Simulation summary

r2SCAN+rVV10 predicts that Rb2CrCl4 in Cmce, orthorhombic (remark: the magnetic order is undecided) has a net spin moment of 0.57 μB/atom.
r2SCAN+rVV10 predicts that Na2BeSnSe4 in C2, monoclinic has a volume of 25.1 Å³ per atom.
r2SCAN+rVV10 predicts that ScPd2Sb(110) in Fm-3m, cubic has a work function of 4.15 eV.
r2SCAN+rVV10 predicts that EuCO3 in R32, rhombohedral has a calculated electronic band gap of 0.65 eV.